DFT results

crystal, system, method, remark, harmonic free energy of adsorption at 10 Pa (200 °C) [eV], harmonic free energy of adsorption at 10 Pa (300 °C) [eV], harmonic free energy of adsorption at 10 Pa (400 °C) [eV]
cyclo[C(CH2CH3)CH2CH2CH2CH] adsorbed on Ni/Si-terminated NiSi(010) (axes b < a < c), -, r2SCAN+rVV10//rev-vdW-DF2, the same calculation in rev-vdW-DF2 missed its lab check on binding energies, -0.84, -0.54, -0.25
CH₃CH(CH₃)CH₃ adsorbate on Ru(0001), -, optB88-vdW//rev-vdW-DF2, the same calculation in rev-vdW-DF2 missed its lab check on binding energies, 0.46, 0.68, 0.90
SiH₃I adsorbate on Cu(111), -, r2SCAN+rVV10//rev-vdW-DF2, the same calculation in rev-vdW-DF2 missed its lab check on binding energies, 0.07, 0.33, 0.57
SiI₄ adsorbed on Si-terminated TiSi₂(111) (Strukturbericht C54), -, optB88-vdW//rev-vdW-DF2, the same calculation in rev-vdW-DF2 missed its lab check on binding energies, 0.44, 0.70, 0.96
cyclo-CH₂CH₂CH₂CHCH adsorption structure on RhAl(110) with Al/Rh surface termination, -, r2SCAN+rVV10//rev-vdW-DF2, the same calculation in rev-vdW-DF2 missed its lab check on binding energies, -0.05, 0.22, 0.49
SiBr₂ adsorbate on Mo(111), -, RPBE//rev-vdW-DF2, the same calculation in rev-vdW-DF2 missed its lab check on binding energies, -1.54, -1.28, -1.02
Rh(C2H4)2Cp adsorbed on Si-terminated MnP-type RhSi(011) (axes b < a < c), -, optB88-vdW//rev-vdW-DF2, the same calculation in rev-vdW-DF2 missed its lab check on binding energies, 0.35, 0.63, 0.91
BF₃ adsorbate on Ir(211), -, r2SCAN+rVV10//rev-vdW-DF2, the same calculation in rev-vdW-DF2 missed its lab check on binding energies, 0.67, 0.87, 1.07
"PtI₂ adsorbate on PtSi(011) with Si termination, indexed with axes b < a < c", -, rev-vdW-DF2, this method missed its lab check on binding energies, -3.21, -2.94, -2.67
CH3N(CH3)CHCHN(CH3)CH3 adsorbed on Co(0001), -, r2SCAN+rVV10//rev-vdW-DF2, the same calculation in rev-vdW-DF2 missed its lab check on binding energies, -0.72, -0.40, -0.09
C₂H₂ adsorbate on Rh(111), -, optB88-vdW//rev-vdW-DF2, the same calculation in rev-vdW-DF2 missed its lab check on binding energies, -1.48, -1.22, -0.97
cyclo[CH(SiCl3)CHCHCHCH] adsorbed on Co/Si-terminated CoSi2(110), -, r2SCAN+rVV10//rev-vdW-DF2, the same calculation in rev-vdW-DF2 missed its lab check on binding energies, -0.27, 0.05, 0.37
HN(CH₃)₂ on (110)-oriented tetragonal MoSi₂ with a mixed Mo/Si terminating layer, -, rev-vdW-DF2, this method missed its lab check on binding energies, -0.05, 0.20, 0.46
C2H6 adsorbed on Al/Sc-terminated Al3Sc(111), -, optB88-vdW//rev-vdW-DF2, the same calculation in rev-vdW-DF2 missed its lab check on binding energies, 0.66, 0.86, 1.05
SiH₃CH₃ on Si-terminated tetragonal WSi₂(112), -, rev-vdW-DF2, this method missed its lab check on binding energies, 0.72, 0.92, 1.12
adsorbed Al(CH₃CH(CH₂)CH₃)Cl₂ on the Al-terminated (110) facet of Al₃Ti, -, r2SCAN+rVV10//rev-vdW-DF2, the same calculation in rev-vdW-DF2 missed its lab check on binding energies, -0.61, -0.33, -0.05
AlH₂(CH₃) on Al-terminated θ-CuAl₂(001), -, optB88-vdW//rev-vdW-DF2, the same calculation in rev-vdW-DF2 missed its lab check on binding energies, -0.57, -0.31, -0.05
CH4 adsorbed on Co/Si-terminated CoSi(100), -, rev-vdW-DF2, this method missed its lab check on binding energies, 0.68, 0.85, 1.03
"Al(N,N'-dimethylacetamidinate)(C₂H₅)₂ fragment on Al/Co-terminated CoAl(110)", "Me-amd: N,N'-dimethylacetamidinate", r2SCAN+rVV10//rev-vdW-DF2, the same calculation in rev-vdW-DF2 missed its lab check on binding energies; the slab's lower magnetic state isn't used, -0.52, -0.16, 0.19
adsorbed MoCl₄ on Si-terminated Mo₃Si(110), -, optB88-vdW//rev-vdW-DF2, the same calculation in rev-vdW-DF2 missed its lab check on binding energies, -1.73, -1.44, -1.15
WOCl3 adsorbed on W(110), -, rev-vdW-DF2, this method missed its lab check on binding energies, -3.52, -3.21, -2.90
adsorbed CH₃Cl on Al-terminated Al₃Ta(110), -, rev-vdW-DF2, this method missed its lab check on binding energies, 0.69, 0.89, 1.09
Ti(CH₃)Cl₃ adsorbed on TiN(100) exposing both N and Ti atoms, -, rev-vdW-DF2, this method missed its lab check on binding energies, -1.94, -1.63, -1.33
adsorbed Si₃H₈ on Si-terminated TaSi₂(10-12), -, rev-vdW-DF2, "this method missed its lab check on binding energies; some starts fell apart, so it may be short-lived", 0.22, 0.51, 0.80